Calculated properties

[r2SCAN] tetragonal Ba2NiZn3Ge4 (P-4m2, no. 115): lightness (L*) = 77, color coordinate a* = -5, color parameter b* = 5, C* value in CIELAB color space = 7
[r2SCAN] tetragonal Sr2Rh5InB2 (P4/mbm, no. 127): lightness (L*) = 73, color coordinate a* = 1, color parameter b* = 6, C* value in CIELAB color space = 6
[r2SCAN] alpha-TiCr2: lightness (L*) = 85, color coordinate a* = 1, color parameter b* = 4, C* value in CIELAB color space = 4
[r2SCAN] Y2PtCu (Pmn21): lightness (L*) = 75, color coordinate a* = 5, color parameter b* = 6, C* value in CIELAB color space = 8
[r2SCAN] orthorhombic La2Cu3Sn (Fmmm, no. 69): lightness (L*) = 77, color coordinate a* = 5, color parameter b* = 6, C* value in CIELAB color space = 8
[r2SCAN] orthorhombic Ag2Au2Ga (Cmcm, no. 63): lightness (L*) = 89, color coordinate a* = 1, color parameter b* = 8, C* value in CIELAB color space = 8
[r2SCAN] rhombohedral Ba2Pd6ZnP (R-3m, no. 166): lightness (L*) = 76, color coordinate a* = 2, color parameter b* = -1, C* value in CIELAB color space = 2
[r2SCAN] tetragonal BaNi2Si2 (I4/mmm, no. 139): lightness (L*) = 74, color coordinate a* = 9, color parameter b* = 13, C* value in CIELAB color space = 16